Simulation summary

With r2SCAN+rVV10, we obtain for neutral Ni on the Ge site in CaGe2NiRu (I-4m2) (25-atom supercell) a density of electronic states g(E) within roughly 0.4 eV on either side of the Fermi level of 0.506 states/eV per atom.

With hybrid DFT (HSE06), we obtain for a neutral Al vacancy (site 3 of 4) in Al (P31m) (54-atom cell) a density of electronic states g(E) within roughly 0.4 eV on either side of the Fermi level of 0.398 states/eV per atom.

Calculations on a neutral Nb vacancy (site 3 of 3) in Nb3V2CN4 (P3m1) (40-atom cell) with DFT (r2SCAN) yield a density of electronic states g(E) within roughly 0.4 eV on either side of the Fermi level of 0.334 states/eV per atom.

Calculations on Al3CoNiRu (P4mm) with GAM yield a density of electronic states g(E) within roughly 0.4 eV on either side of the Fermi level of 0.482 states/eV per atom.

Calculations on YNiCuSi2 (I-4m2) with DFT (r2SCAN) yield a density of electronic states g(E) within roughly 0.4 eV on either side of the Fermi level of 0.393 states/eV per atom.

Calculations on CoNiAl3 (P3m1) with hybrid DFT (HSE06) yield a density of electronic states g(E) within roughly 0.4 eV on either side of the Fermi level of 0.390 states/eV per atom.

With DFT (r2SCAN), we obtain for La2Pd3ZnGe4 (P-4m2) a density of electronic states g(E) within roughly 0.4 eV on either side of the Fermi level of 0.390 states/eV per atom.

With DFT (LDA), we obtain for Ag2In3Bi (Fmm2) a density of electronic states g(E) within roughly 0.4 eV on either side of the Fermi level of 0.422 states/eV per atom.

Calculations on Sn incorporated on the Sb sublattice in Ga2Hf5Sb (Fmmm) (sublattice concentration 1/4) with HISS yield a density of electronic states g(E) within roughly 0.4 eV on either side of the Fermi level of 0.750 states/eV per atom.

With hybrid DFT (HSE06), we obtain for Ga4PdRh2Y (R-3m) a density of electronic states g(E) within roughly 0.4 eV on either side of the Fermi level of 0.332 states/eV per atom.

Calculations on neutral interstitial H in O4WY (C2/c) (24-atom supercell) with OFR2 yield a density of electronic states g(E) within roughly 0.4 eV on either side of the Fermi level of 0.303 states/eV per atom.

With hybrid DFT (HSE06), we obtain for Ag incorporated on the Ru sublattice in GaPdRu2Sc4 (R-3m) (sublattice concentration 1/8) a density of electronic states g(E) within roughly 0.4 eV on either side of the Fermi level of 0.385 states/eV per atom.

Calculations on a neutral Sc vacancy in ScAu4Zn2Al (R-3m) (32-atom cell) with AM05 yield a density of electronic states g(E) within roughly 0.4 eV on either side of the Fermi level of 0.354 states/eV per atom.

With DFT (PBEsol), we obtain for Li incorporated on the vanadium sublattice in CsCl-type RuV (sublattice concentration 1/16) a density of electronic states g(E) within roughly 0.4 eV on either side of the Fermi level of 1.275 states/eV per atom.

With rSCAN, we obtain for a neutral Mo-site vacancy (next to 3 C and 3 N) in C2Mo3N2Ti (P-6m2) (32-atom supercell) a density of electronic states g(E) within roughly 0.4 eV on either side of the Fermi level of 0.391 states/eV per atom.

Calculations on CaPd4Ga2Al (R-3m) with DFT (r2SCAN) (remark: doubtful) yield a density of electronic states g(E) within roughly 0.4 eV on either side of the Fermi level of 0.336 states/eV per atom.